Calculated properties

* pristine Cu(111), reaction HfCp(NMe2)3 → C11H22HfN3* + H* (by C-H scission; HfCp(NMe2)3 = (cyclopentadienyl)tris(dimethylamido)hafnium) at a full inhibitor layer of ethanethiol (bound by EtSH → C2H5S* + ½ H2; 6.1 per nm²), less one molecule per cell,, slab cell with a surface area of 1.48 nm²: optB88-vdW//r²SCAN+rVV10 (remark: not checked against measurements; a product has no bond to the surface, and might desorb; the inhibitors move aside, over an unknown barrier) energy of the adsorbed products relative to the separated reactants 0.04 eV
* zincblende Si$_{0.5}$Ge$_{0.5}$, defect pair of B at the Ge position and a H interstitial defect, an ordered alloy, charge -1, spin 1/2, about C3v symmetry, nucleus: Si with 4 Ge at 2.40 to 2.41 Å, 6.79 Å from the atom with the most spin, mean of 3 alike: HSE06 (remark: this charge is never the stable one; probably depends on the cell's size; rough, as it's sensitive to the k-mesh; the isotropic part lacks core polarization) ²⁹Si a$_{iso}$ -8.85 MHz, anisotropic ²⁹Si hyperfine constant b (A∥ = a + 2b) -0.03 MHz